Calculated properties

ωB97M-V/SMD//B3LYP-D4 gives aqueous-phase H3PO4 attack cleaving the Zr–N linkage of the Zr(OH)3-NH2 cluster representing an oxidized zirconium nitride surface (3 further explicit waters, etchant at 1 mol/L, an alternative to the lowest path found, a path on which the metal first binds the new group) (remark: this method missed its lab check; the metal has fewer neighbors than in many solids, so may react far more easily than its film; the metal may hold too few waters; ωB97M-V's barriers on metals are below measured ones) a Gibbs energy barrier at 25 °C (largest rise from the reactants or any minimum reached first) of 58.4 kJ/mol. ωB97M-V/C-PCM//B3LYP-D4 predicts that the In–P bond-breaking step in the wet etching of InP (modeled by the In(OH)2(H2O)-PH2 cluster) by CH3COOH(aq) (3 further explicit waters, etchant at 1 mol/L, a path on which the metal first binds the new group) (remark: this method missed its lab check; the metal has fewer neighbors than in many solids, so may react far more easily than its film; the metal may hold too few waters; ωB97M-V's barriers on metals are below measured ones) has a Gibbs energy barrier at 25 °C (largest rise from the reactants or any minimum reached first) of 95.7 kJ/mol and a log10 of the Eyring rate per bond in s⁻¹ (25 °C, 1 mol/L of etchant) of -4.0. ωB97M-V/C-PCM//B3LYP-D4 gives the reaction [In(OH)3–OSi(OH)3]⁻(aq) + HF(aq) (In–O cleavage, In silicate cluster model) (3 further explicit waters, etchant at 1 mol/L, a path on which the metal first binds the new group) (remark: this method missed its lab check; the metal has fewer neighbors than in many solids, so may react far more easily than its film; the metal may hold too few waters; ωB97M-V's barriers on metals are below measured ones; forms with a further bridge, which can be much lower, were left out) a Gibbs energy barrier at 25 °C (largest rise from the reactants or any minimum reached first) of 25.5 kJ/mol and a log10 of the Eyring rate per bond in s⁻¹ (25 °C, 1 mol/L of etchant) of 8.3. ωB97M-V/SMD//B3LYP-D4 gives Si–H oxidation in Si(SiH3)3–H (Si cluster model) by H2O2(aq) (3 further explicit waters, etchant at 1 mol/L, an alternative to the lowest path found, multistep oxidation) (remark: this method missed its lab check) a Gibbs energy barrier at 25 °C (largest rise from the reactants or any minimum reached first) of 152.0 kJ/mol.